Formula	Space group	Theory	Remark	Direction-averaged hole mass mh (harmonic mean) [m₀]
Sn₃Ge₃N₈	R3	GGA-PBEsol	doubtful	1.785
SnGe₂TiO₈	Cmm2	GGA-PBEsol	-	1.500